crystal, symmetry, system, theory, remark, result
Ag2AuPd5, P2/m, -, GGA-PBEsol, -, bulk modulus 177 GPa
NbHf2Sb, P4/mmm, -, r²SCAN, -, phonon-limited resistivity at 300 K 24.5 μΩ cm
Mg4SSe2Te, P-4m2, -, PET-OMat-S (machine-learned potential), -, volume 27.6 Å³/atom
NiCaN, P42/mmc, -, SevenNet-0 (machine-learned potential), -, energy of formation -0.71 eV/atom
AuNa2KSe2, Pnnm, -, HSE, -, theoretical smallest direct gap 3.501 eV; shear modulus (Hill average) 9.81 GPa; Young's modulus (Hill average) 25.37 GPa; Poisson's ratio (Hill average) 0.293; longitudinal speed of sound in a polycrystal 2.757 km/s; transverse speed of sound in a polycrystal 1.490 km/s
K3ClI2, P-3m1, -, HSE, -, theoretical smallest direct gap 4.813 eV
Ag3Pd2, C2/m, -, EAM (force field), without LO-TO splitting, top optical phonon 180 cm-1
Pt3Si2, Cmcm, -, DFT-LDA, -, density of states within about 0.4 eV of the Fermi level 0.330 states/eV per atom
Ag5Ir, Cmmm, -, HSE, -, density of states within about 0.2 eV of the Fermi level 0.300 states/eV per atom
Ga2In2TeS5, Cm, -, HSE06+D3(BJ), -, hole mass (harmonic mean over directions) 0.472 m_e; shear modulus (Hill average) 23.37 GPa; Young's modulus (Hill average) 59.23 GPa; highest zone-centre vibration of the computed cell 405.5 cm⁻¹; energy of mixing from InGaTe3 and InGaS3 in the Cmc21 structure 15.68 meV/atom; Poisson's ratio (Hill average) 0.267
GaPtMgCaO6, R3, -, DFT-LDA, -, density of states within about 0.4 eV of the Fermi level 0.443 states/eV per atom
Hf2Cd, I4/mmm, on the lattice of Hf2Sb, r²SCAN, -, "density of states within about 0.2 eV of the Fermi level 0.891 states/eV per atom; mean Fermi velocity 3.919 10⁵ m/s; Drude plasma energy (mean over directions) 4.585 eV; Drude plasma energy (in the basal plane) 4.870 eV; Drude plasma energy (along c) 3.953 eV; resistivity times mean free path, ρλ (mean over directions) 11.28 10⁻¹⁶ Ω m²"